DFT results

Si2Cl6 adsorbed on Si-terminated tetragonal MoSi2(112) precovered with 4.8 Br per nm², 1.24 nm² cell by rev-vdW-DF2 → Bader net charge Q_ads -0.01 e, change in surface work function after adsorption 0.01 eV, highest-frequency harmonic mode of the adsorbate 594 cm⁻¹
Cu(vtms) adsorbed on Al/Cu-terminated η2-CuAl(001) (axes b < c < a), vtms: vinyltrimethylsilane, SiC5H12 by rev-vdW-DF2 → Bader net charge Q_ads -1.39 e, work-function difference between the surface with and without the adsorbate, one adsorbate per 1.23 nm² -0.15 eV, highest-frequency harmonic mode of the adsorbate 3010 cm⁻¹